Q: What does HSE06 on r2SCAN geometries give for Si₃Ge:In (P-4m2, 12.5% of Ge sites, [In] = 1.5×10²¹ cm⁻³) (periodically doped ordered alloy, neutral impurities, r2SCAN cell parameters from before doping, excluding SOC) (remark: not checked against measurements)?
A: The E_VBM − EF is 0.399 eV and the εc − εF is 1.094 eV.

Q: What does LAK on r2SCAN geometries give for the 4H polytype of SiC (P6₃mc) in which aluminum occupies 1.56% of the silicon sites (7.6×10²⁰ dopants per cm³) (uncharged dopants in a regular array, each on a hexagonal site next to 4 carbon atoms, r2SCAN lattice as before doping, 3m symmetry at the dopant, SOC ignored) (remark: not checked against measurements; another form is close in energy, and other methods may prefer it)?
A: The Fermi level position below the VBM in a rigid-band model of the undoped host with the same number of holes is 0.137 eV and the rigid-band density of states at the Fermi level of the undoped host at the same hole concentration is 8.4e+21 per eV per cm³.

Q: What does LAK on r2SCAN geometries give for SiGe (F-43m) with In replacing 3.12% of the Si atoms (7.3×10²⁰ cm⁻³) (periodically doped ordered alloy, neutral impurities, r2SCAN cell parameters from before doping, excluding SOC) (remark: not checked against measurements)?
A: The E_VBM − EF is 0.257 eV and the εc − εF is 1.229 eV.

Task: estimate the LAK on r2SCAN geometries result for heavily aluminum-doped 3C-SiC (F-43m) with 0.926% silicon-site substitution (4.5×10²⁰ cm⁻³) (periodic neutral impurities, r2SCAN lattice of the undoped host, spin-orbit coupling neglected) (remark: not checked against measurements).
Answer: EV − EF (undoped host with the same number of holes in jellium) 0.068 eV

Task: estimate the r2SCAN meta-GGA result for silicon (space group Fd-3m) substitutionally doped with gallium to 7.7×10²⁰ atoms/cm³ (1.56 atomic percent) (periodic neutral impurities, r2SCAN lattice of the undoped host, spin-orbit coupling neglected) (remark: not checked against measurements).
Answer: EV − EF (undoped host with the same number of holes in jellium) 0.257 eV

Task: estimate the TASK on r2SCAN+rVV10 geometries result for vanadium-doped 2H-WS₂ (P63/mmc) at a doping level of 7.7×10²⁰ atoms/cm³ (4.17% W-site substitution) (ordered uncharged dopants in a bulk layered crystal, r2SCAN+rVV10-optimized lattice of the undoped material, spin-orbit effects ignored) (remark: not checked against measurements).
Answer: Fermi level position below the VBM in a rigid-band model of the undoped host with the same number of holes 0.441 eV and rigid-band density of states at the Fermi level of the undoped host at the same hole concentration 3e+21 per eV per cm³

Q: What does HSE06 on r2SCAN+rVV10 geometries give for Ta-substituted 2H-WS₂ (P63/mmc, 3.12% of W replaced, N_Ta = 5.7×10²⁰ cm⁻³) (ordered uncharged dopants in a bulk layered crystal, r2SCAN+rVV10-optimized lattice of the undoped material, spin-orbit effects ignored) (remark: not checked against measurements)?
A: The EV − EF (undoped host with the same number of holes in jellium) is 0.395 eV.

Task: estimate the LAK on r2SCAN geometries result for SiGe (F-43m) with Ga replacing 1.56% of the Ge atoms (3.7×10²⁰ cm⁻³) (periodically doped ordered alloy, neutral impurities, r2SCAN cell parameters from before doping, excluding SOC) (remark: not checked against measurements).
Answer: E_VBM − EF 0.184 eV and εc − εF 1.256 eV

Task: estimate the TASK on r2SCAN geometries result for the 4H polytype of SiC (P6₃mc) in which aluminum occupies 0.781% of the silicon sites (3.8×10²⁰ dopants per cm³) (uncharged dopants in a regular array, each on a hexagonal site next to 4 carbon atoms, r2SCAN lattice as before doping, 3m symmetry at the dopant, SOC ignored) (remark: not checked against measurements; another form is close in energy, and other methods may prefer it).
Answer: Fermi level position below the VBM in a rigid-band model of the undoped host with the same number of holes 0.087 eV and rigid-band density of states at the Fermi level of the undoped host at the same hole concentration 6.5e+21 per eV per cm³

Q: What does LAK on r2SCAN geometries give for 3C-SiC (F-43m) with Ga on 3.7% of the Si sites (1.8×10²¹ cm⁻³) (periodic array of neutral dopants, at the undoped r2SCAN lattice, no spin-orbit coupling) (remark: not checked against measurements)?
A: The EV − EF (undoped host with the same number of holes in jellium) is 0.184 eV.

Q: What does HSE06 on r2SCAN geometries give for InP (F-43m) with C replacing 3.7% of the P atoms (7.3×10²⁰ cm⁻³) (periodically repeated neutral impurity, at the pure host's r2SCAN+rVV10 lattice constants, SOC not included) (remark: not checked against measurements)?
A: The Fermi level position below the VBM in a rigid-band model of the undoped host with the same number of holes is 0.204 eV and the rigid-band density of states at the Fermi level of the undoped host at the same hole concentration is 5.5e+21 per eV per cm³.

Task: estimate the LAK on r2SCAN geometries result for InP (F-43m) with Be replacing 1.56% of the In atoms (3.1×10²⁰ cm⁻³) (periodically repeated neutral impurity, at the pure host's r2SCAN+rVV10 lattice constants, SOC not included) (remark: not checked against measurements).
Answer: E_VBM − EF 0.103 eV and εc − εF 1.697 eV

Q: What does r2SCAN meta-GGA give for GaAs (F-43m) with C replacing 1.56% of the As atoms (3.4×10²⁰ cm⁻³) (periodic neutral impurities, r2SCAN lattice of the undoped host, spin-orbit coupling neglected) (remark: not checked against measurements)?
A: The E_VBM − EF is 0.138 eV and the εc − εF is 0.983 eV.

Q: What does TASK on r2SCAN geometries give for germanium (space group Fd-3m) substitutionally doped with indium to 2.0×10²⁰ atoms/cm³ (0.463 atomic percent) (regularly spaced neutral dopants, constrained to the pristine r2SCAN cell, no SO coupling, CBM assigned to the L point) (remark: not checked against measurements)?
A: The Fermi level position below the VBM in a rigid-band model of the undoped host with the same number of holes is 0.170 eV and the rigid-band density of states at the Fermi level of the undoped host at the same hole concentration is 1.9e+21 per eV per cm³.

Q: What does r2SCAN on r2SCAN+rVV10 geometries give for As-substituted 2H-WSe₂ (P63/mmc, 1.56% of Se replaced, N_As = 5.0×10²⁰ cm⁻³) (ordered uncharged dopants in a bulk layered crystal, r2SCAN+rVV10-optimized lattice of the undoped material, spin-orbit effects ignored) (remark: not checked against measurements; the sampled k-points may miss some valleys)?
A: The EV − EF (undoped host with the same number of holes in jellium) is 0.257 eV.

Task: estimate the r2SCAN meta-GGA result for InAs (F-43m) with Cd replacing 1.56% of the In atoms (2.8×10²⁰ cm⁻³) (periodically repeated neutral impurity, at the pure host's r2SCAN+rVV10 lattice constants, SOC not included) (remark: not checked against measurements).
Answer: Fermi level position below the VBM in a rigid-band model of the undoped host with the same number of holes 0.115 eV and rigid-band density of states at the Fermi level of the undoped host at the same hole concentration 3.7e+21 per eV per cm³

Q: What does TASK on r2SCAN geometries give for GaAs (F-43m) with Be replacing 1.56% of the Ga atoms (3.4×10²⁰ cm⁻³) (periodic neutral impurities, r2SCAN lattice of the undoped host, spin-orbit coupling neglected) (remark: not checked against measurements)?
A: The E_VBM − EF is 0.149 eV and the εc − εF is 1.699 eV.

Task: estimate the LAK on r2SCAN geometries result for InP (F-43m) with Ge replacing 3.12% of the P atoms (6.1×10²⁰ cm⁻³) (periodically repeated neutral impurity, at the pure host's r2SCAN+rVV10 lattice constants, SOC not included) (remark: not checked against measurements).
Answer: E_VBM − EF 0.131 eV and εc − εF 1.604 eV

Task: estimate the r2SCAN meta-GGA result for germanium (space group Fd-3m) substitutionally doped with aluminum to 8.1×10²⁰ atoms/cm³ (1.85 atomic percent) (regularly spaced neutral dopants, constrained to the pristine r2SCAN cell, no SO coupling, CBM assigned to the L point) (remark: not checked against measurements).
Answer: E_VBM − EF 0.351 eV and εc − εF 0.788 eV

Task: estimate the HSE06 on r2SCAN geometries result for Si₃Ge:Al (P-4m2, 4.17% of Si sites, [Al] = 1.5×10²¹ cm⁻³) (ordered alloy, periodic array of neutral dopants, site beside 2 Si and 2 Ge, at the undoped r2SCAN lattice, site symmetry mm2, no spin-orbit coupling) (remark: not checked against measurements; another form is close in energy, and other methods may prefer it).
Answer: Fermi level position below the VBM in a rigid-band model of the undoped host with the same number of holes 0.423 eV and rigid-band density of states at the Fermi level of the undoped host at the same hole concentration 5.9e+21 per eV per cm³

Task: estimate the r2SCAN meta-GGA result for F-43m SiGe with [Al_Si] = 1.5×10²¹ cm⁻³ (6.25% of Si sites) (periodically doped ordered alloy, neutral impurities, r2SCAN cell parameters from before doping, excluding SOC) (remark: not checked against measurements).
Answer: Fermi level position below the VBM in a rigid-band model of the undoped host with the same number of holes 0.451 eV and rigid-band density of states at the Fermi level of the undoped host at the same hole concentration 5.5e+21 per eV per cm³

Task: estimate the r2SCAN on r2SCAN+rVV10 geometries result for As-substituted 2H-WSe₂ (P63/mmc, 1% of Se replaced, N_As = 3.2×10²⁰ cm⁻³) (ordered uncharged dopants in a bulk layered crystal, r2SCAN+rVV10-optimized lattice of the undoped material, spin-orbit effects ignored) (remark: not checked against measurements).
Answer: Fermi level position below the VBM in a rigid-band model of the undoped host with the same number of holes 0.200 eV and rigid-band density of states at the Fermi level of the undoped host at the same hole concentration 2.5e+21 per eV per cm³

Q: What does r2SCAN meta-GGA give for F-43m InAs with [Si_As] = 1.1×10²¹ cm⁻³ (6.25% of As sites) (periodically repeated neutral impurity, at the pure host's r2SCAN+rVV10 lattice constants, SOC not included) (remark: not checked against measurements)?
A: The EV − EF (undoped host with the same number of holes in jellium) is 0.280 eV.

Task: estimate the LAK on r2SCAN geometries result for InAs (F-43m) with Mg on 3.12% of the In sites (5.6×10²⁰ cm⁻³) (periodic array of neutral dopants, at the undoped r2SCAN+rVV10 lattice, no spin-orbit coupling) (remark: not checked against measurements).
Answer: E_VBM − EF 0.169 eV and εc − εF 0.820 eV

Q: What does TASK on r2SCAN geometries give for F-43m SiGe with [In_Si] = 1.5×10²¹ cm⁻³ (6.25% of Si sites) (periodically doped ordered alloy, neutral impurities, r2SCAN cell parameters from before doping, excluding SOC) (remark: not checked against measurements)?
A: The EV − EF (undoped host with the same number of holes in jellium) is 0.499 eV.

Q: What does r2SCAN on r2SCAN+rVV10 geometries give for P-substituted 2H-MoSe₂ (P63/mmc, 2.08% of Se replaced, N_P = 6.7×10²⁰ cm⁻³) (ordered uncharged dopants in a bulk layered crystal, r2SCAN+rVV10-optimized lattice of the undoped material, spin-orbit effects ignored) (remark: not checked against measurements; the sampled k-points may miss some valleys)?
A: The EV − EF (undoped host with the same number of holes in jellium) is 0.285 eV.

Q: What does LAK on r2SCAN geometries give for c-Si (Fd-3m) containing 1.5×10²¹ In atoms per cm³ on lattice sites (3.12 at.%) (periodic neutral impurities, r2SCAN lattice of the undoped host, spin-orbit coupling neglected) (remark: not checked against measurements)?
A: The EV − EF (undoped host with the same number of holes in jellium) is 0.390 eV.

Q: What does LAK on r2SCAN geometries give for 4H-SiC:B (P63mc, [B] = 1.0×10²¹ cm⁻³, 2.08% of Si sites) (uncharged dopants in a regular array, each on a hexagonal site next to 4 carbon atoms, r2SCAN lattice as before doping, 3m symmetry at the dopant, SOC ignored) (remark: not checked against measurements; another form is close in energy, and other methods may prefer it)?
A: The EV − EF (undoped host with the same number of holes in jellium) is 0.165 eV.

Q: What does r2SCAN meta-GGA give for InP (F-43m) with Si on 6.25% of the P sites (1.2×10²¹ cm⁻³) (periodic array of neutral dopants, at the undoped r2SCAN+rVV10 lattice, no spin-orbit coupling) (remark: not checked against measurements)?
A: The EV − EF (undoped host with the same number of holes in jellium) is 0.271 eV.

Q: What does TASK on r2SCAN geometries give for InP (F-43m) with Mg replacing 3.12% of the In atoms (6.1×10²⁰ cm⁻³) (periodically repeated neutral impurity, at the pure host's r2SCAN+rVV10 lattice constants, SOC not included) (remark: not checked against measurements)?
A: The EV − EF (undoped host with the same number of holes in jellium) is 0.182 eV.

Task: estimate the LAK on r2SCAN geometries result for Si3Ge (P-4m2) with In on 6.25% of the Ge sites (7.5×10²⁰ cm⁻³) (ordered alloy, periodic array of neutral dopants, at the undoped r2SCAN lattice, no spin-orbit coupling) (remark: not checked against measurements).
Answer: Fermi level position below the VBM in a rigid-band model of the undoped host with the same number of holes 0.279 eV and rigid-band density of states at the Fermi level of the undoped host at the same hole concentration 4.5e+21 per eV per cm³

Q: What does HSE06 on r2SCAN geometries give for Ge (Fd-3m) with Al on 1.56% of the Ge sites (6.8×10²⁰ cm⁻³) (periodic array of neutral dopants, at the undoped r2SCAN lattice, no spin-orbit coupling, conduction band edge taken at L) (remark: not checked against measurements)?
A: The E_VBM − EF is 0.317 eV and the εc − εF is 1.019 eV.